Simulation summary

cubic Ru2WAl (#225)
functional: r²SCAN
nearest neighbours (Ru–Al): 2.64 Å
nearest neighbours (Ru–W): 2.64 Å

tetragonal SrFeRuAs2 (#119)
functional: r²SCAN
nearest neighbours (Fe–As): 2.43 Å
nearest neighbours (Ru–As): 2.43 Å
nearest neighbours (Sr–As): 3.31 Å

NbSe3 (Cmcm)
functional: r2SCAN+rVV10
nearest neighbours (Se–Se): 2.55 Å
nearest neighbours (Nb–Se): 2.65 Å

triclinic ZnB12H12 (#2)
functional: r2SCAN+rVV10
nearest neighbours (B–H): 1.19 Å
nearest neighbours (Zn–H): 2.04 Å

orthorhombic Sr3Sb2O (#55)
functional: r2SCAN+rVV10
nearest neighbours (Sr–O): 2.38 Å
nearest neighbours (Sb–Sb): 2.85 Å

orthorhombic Sm2CuAs3O (#62)
functional: r²SCAN
nearest neighbours (Sm–O): 2.29 Å
nearest neighbours (Cu–As): 2.50 Å
nearest neighbours (As–As): 2.57 Å
nearest neighbours (Sm–As): 3.00 Å

monoclinic ordered NbTe0.5S1.5 (#6)
functional: r2SCAN+rVV10
nearest neighbours (Nb–S): 2.46 Å
nearest neighbours (Nb–Te): 2.80 Å

hexagonal CaPt (#194)
functional: r²SCAN
nearest neighbours (Pt–Pt): 2.69 Å
nearest neighbours (Ca–Pt): 2.95 Å